With r2SCAN meta-GGA, we obtain for Pt substituting for Zn in chalcopyrite ZnSiAs2 in I-42d (1 in 10) a substitution energy of 1.20 eV. Calculations on a phosphorus substitutional on tellurium in Mo$_3$S$_3$Se$_2$Te in P3m1, #156 (1 in every 4 substituted) with r2SCAN+D3(BJ)-ATM yield a substitution energy of 0.05 eV. With revTPSS, we obtain for an indium substitutional on mercury (site 2 of 4) in magnesium cadmium mercury telluride MgCd$_2$Hg$_4$Te$_7$ in P1, #1 (1 in every 8 substituted) (remark: doubtful: it includes the strain energy of another functional's geometry) a substitution energy of 0.10 eV. With HSE06 hybrid DFT, we obtain for a hafnium substitutional on scandium in intermetallic CaMgScIn in F$\bar{4}$3m, #216 (1 in every 8 substituted) a substitution energy of 1.24 eV. With N12, we obtain for Mn substituting for Cd in wurtzite CdTe in P63mc (1 in 18) (remark: doubtful: it includes the strain energy of another functional's geometry) a substitution energy of 1.24 eV. With mBEEF, we obtain for a boron substitutional on nitrogen (site 2 of 3) in C$_3$N$_3$Nb$_5$W in P3m1, #156 (1 in every 12 substituted) (remark: doubtful: it includes the strain energy of another functional's geometry) a substitution energy of 2.26 eV. With DFT (PBEsol), we obtain for a silicon substitutional on phosphorus in O$_8$P$_2$SrTi in C2/c, #15 (1 in every 8 substituted) a substitution energy of 1.53 eV. With r2SCAN meta-GGA, we obtain for a tin substitutional on aluminum (site 3 of 3) in ordered Sc$_{0.5}$Al$_{0.5}$N in C2/m, #12 (1 in every 8 substituted) a substitution energy of 4.46 eV. With DFT (PBEsol), we obtain for an aluminum substitutional on boron (site 4 of 5) in B$_5$In$_2$N$_7$ in Cm, #8 (1 in every 15 substituted) a substitution energy of -0.34 eV. With r2SCAN meta-GGA, we obtain for a germanium substitutional on aluminum in intermetallic Y$_3$Zn$_9$Al$_2$ in C2/m, #12 (1 in every 4 substituted) a substitution energy of 0.13 eV. Calculations on a titanium substitutional on vanadium (site 6 of 6) in magnesium vanadium oxide MgV$_2$O$_4$ in P3m1, #156 (1 in every 12 substituted) with r2SCAN+rVV10 yield a substitution energy of -1.69 eV. With MACE-MPA-0+D3(BJ) (machine-learned potential), we obtain for a germanium substitutional on arsenic (6-fold site) in As$_2$BaO$_6$ in C2/c, #15 (1 in every 8 substituted) a substitution energy of -0.26 eV. With r2SCAN+rVV10, we obtain for Ag substituting for Ru in LaYRuPd in F-43m (1 in 8) (remark: doubtful) a substitution energy of -0.24 eV. With DFT (PBEsol), we obtain for a ruthenium substitutional on rhodium in intermetallic Hf$_2$Ti$_3$Rh in R$\bar{3}$m, #166 (1 in every 4 substituted) a substitution energy of 0.47 eV. With DFT-LDA, we obtain for a tellurium substitutional on selenium in Ag$_2$HgS$_2$Se$_2$Si in C2, #5 (1 in every 8 substituted) (remark: doubtful: it includes the strain energy of another functional's geometry) a substitution energy of 0.43 eV. Calculations on a chlorine substitutional on oxygen (site 3 of 3) in lanthanum chromium oxide La$_2$CrO$_6$ in C2/c, #15 (1 in every 24 substituted) with AM05 (remark: doubtful: it includes the strain energy of another functional's geometry) yield a substitution energy of 2.25 eV. Calculations on Sr substituting for Rb in Rb2K2CdP2 in R-3m (1 in 8) with HSE06 hybrid DFT yield a substitution energy of -0.33 eV. Calculations on an aluminum substitutional on iron in hafnium iron nitride Hf$_3$FeN in Cmcm, #63 (1 in every 6 substituted) with PET-OMat-S (machine-learned potential) yield a substitution energy of -0.09 eV. With DFT (PBEsol), we obtain for a zinc substitutional on cadmium in rock-salt cadmium(II) selenide (1 in every 16 substituted) a substitution energy of 0.16 eV. Calculations on a cadmium substitutional on indium in ordered PdIn$_{0.75}$Al$_{0.25}$ in R3, #146 (1 in every 12 substituted) with r2SCAN+SOC (remark: doubtful: it includes the strain energy of another functional's geometry) yield a substitution energy of 0.55 eV. Calculations on a selenium substitutional on phosphorus (4-fold site) in strontium silver zinc phosphide Sr$_3$Ag$_2$Zn$_2$P$_4$ in P$\bar{3}$m1, #164 (1 in every 16 substituted) with vdW-DF-C09 (remark: doubtful: it includes the strain energy of another functional's geometry) yield a substitution energy of -0.40 eV. Calculations on an aluminum substitutional on magnesium (next to 8 Au and 6 Mg) in intermetallic Mg$_4$YAu$_5$ in P4/mmm, #123 (1 in every 16 substituted) with PET-OMat-S (machine-learned potential) yield a substitution energy of 0.42 eV. Calculations on a selenium substitutional on phosphorus (next to 3 Nb and 3 Ti) in C$_2$Nb$_3$P$_2$Ti in P3m1, #156 (1 in every 8 substituted) with r2SCAN meta-GGA yield a substitution energy of 0.24 eV. Calculations on substitutional nitrogen on the oxygen site (site 1 of 3) in USeO5 in P21/m (1 in every 20 substituted) with MACE-MPA-0 (machine-learned potential) (remark: doubtful: it includes the strain energy of another functional's geometry) yield a substitution energy of 4.19 eV. Calculations on a copper substitutional on manganese in scandium manganese germanide Sc$_2$MnGe$_2$ in P4/mbm, #127 (1 in every 6 substituted) with HSE06 hybrid DFT (remark: not the ground state) yield a substitution energy of 0.26 eV. Calculations on Zn substituting for Bi (site 2 of 2) in Sr2Bi2O5 in P21/m (1 in 8) with MACE-MPA-0+D3(BJ) (machine-learned potential) yield a substitution energy of 1.08 eV. Calculations on Cd substituting for Ag (site 1 of 2) in Ag6InSb in P-6m2 (1 in 18) with SOGGA (remark: doubtful) yield a substitution energy of 0.10 eV. With DFT (PBEsol), we obtain for a hafnium substitutional on lanthanum in lanthanum platinum germanide LaPtGe$_3$ in I4mm, #107 (1 in every 5 substituted) a substitution energy of 3.35 eV. With DFT-LDA, we obtain for a strontium substitutional on titanium (12-fold site) in titanium selenide Ti$_5$Se$_4$ in I4/m, #87 (1 in every 15 substituted) (remark: doubtful: it includes the strain energy of another functional's geometry) a substitution energy of 3.69 eV. Calculations on an aluminum substitutional on tin in stannite Cu$_2$HgS$_4$Sn (1 in every 4 substituted) with optB88-vdW (remark: doubtful: it includes the strain energy of another functional's geometry) yield a substitution energy of -1.83 eV. With r2SCAN meta-GGA, we obtain for Ni substituting for Si in Ag2ZnSiO4 in Pc (1 in 4) a substitution energy of 7.85 eV. Calculations on a nickel substitutional on iron in L12 Fe$_3$Ge (1 in every 24 substituted) with PET-OMat-S (machine-learned potential) yield a substitution energy of -0.06 eV.